amorphous InGaZnO4 of low density (4.75 g/cm³), In atom (bonded to 6 O; 3.81 Å from the defect) at interstitial H (charge -1; as a hydroxyl; nearest metals Ga at 2.4 Å, Zn at 2.6 Å, In at 2.8 Å, Zn at 3.3 Å and Zn at 3.4 Å); r2SCAN meta-GGA (remark: such values missed their lab check, which had only other elements; a learned potential made the glass; metals trap two of the electrons, and in HSE06 such forms are almost never as stable as charge +1; includes a lasting rearrangement of the glass); C_Q(¹¹⁵In): -159 MHz; quadrupolar asymmetry parameter η_Q: 0.79